We ran r2SCAN+rVV10 on Hf4RhIn (P4/mmm) (-2.4% biaxial strain in the (001) plane) and found that its DOS within ~0.2 eV of EF is 0.623 states/eV per atom. We ran DFT-r2SCAN on ordered Sr0.5Ca0.5PtGa (P-3m1, trigonal) (fixed SrYPt2Ga2 cell) and found that its DOS within ~0.2 eV of EF is 0.563 states/eV per atom, its intraband plasma frequency ωp (isotropic average) is 5.430 eV, its ab-plane unscreened plasma frequency is 6.402 eV, its c-axis Drude plasma frequency is 2.546 eV, its direction-averaged ρλ is 12.63 10⁻¹⁶ Ω m² and its resistivity–mean free path product in the basal plane is 9.342 10⁻¹⁶ Ω m².